DFT results

[PBE+U] Rb2KFe3O6 (P-1): net magnetic moment = 0.42 μB/atom
[revTPSS] alpha-NaFeO2-type LiInSe2 (R-3m), on the lattice of LiGdSe2: calculated band gap = 0.90 eV; vs experimental value: unstrained LiInSe2 (orthorhombic, Pna21): band gap 2.86 eV (direct)
[PET-OMAD-S (machine-learned potential)] InAlO3 (P63/mmc), +1% biaxial strain in the (10-10) plane: energy relative to the unstrained cell = 2.040 meV/atom, mean in-plane stress, positive in tension = 2.945 GPa
[MACE-MPA-0 (machine-learned potential)] CuIn4 (Ccce): formation energy = 0.01 eV/atom
[EAM (force field)] Co2Pd2Ni (R3m): elastic constant C44 = 50.13 GPa, Poisson's ratio (Hill average) = 0.349, longitudinal speed of sound in a polycrystal = 4.933 km/s, transverse speed of sound in a polycrystal = 2.374 km/s, elastic Debye temperature = 339.6 K
[r2SCAN] cubic Na3Bi: formation energy = -0.50 eV/atom; vs experimental value: Na3Bi (hexagonal, P63/mmc): formation enthalpy -45.5 kcal/mol (298 K)
[PBEsol] VSe (Cmcm), at 2 GPa: largest spin moment on one atom = 2.030 μB
[PBEsol] MoFeB2 (Pmc2_1), (100) in-plane biaxial strain of +2%, no out-of-plane cell relaxation: mean distance to the nearest neighbour = 2.004 Å, shortest distance from Mo to its first shell of neighbours = 2.279 Å, longest distance from Mo to its first shell of neighbours = 2.374 Å